Task: estimate the RPBE//rev-vdW-DF2 result for CH$_{2}$NH$_{2}$(ads) → CH$_{2}$NH(ads) + H(ads) on the Mo(110) surface.
Answer: activation energy from the adsorbed reactant 0.97 eV

Task: estimate the optB88-vdW//rev-vdW-DF2 result for HCN(ads) → CN(ads) + H(ads) on the Ir(111) surface (remark: the same calculation in rev-vdW-DF2 missed its lab check).
Answer: activation energy from the adsorbed reactant 1.10 eV and transition-state energy relative to the gas-phase reactant -0.18 eV

Q: What does rev-vdW-DF2 give for CCHCHCCC* → CCHCHCC* + C* on Ru(10$\bar{1}$1) (remark: this method missed its lab check)?
A: The activation energy from the adsorbed reactant is 1.19 eV.

Task: estimate the r²SCAN+rVV10//rev-vdW-DF2 result for Rh(111): B2* → 2 B* (remark: the same calculation in rev-vdW-DF2 missed its lab check; the slab's lower magnetic state isn't used).
Answer: activation energy from the adsorbed reactant 0.61 eV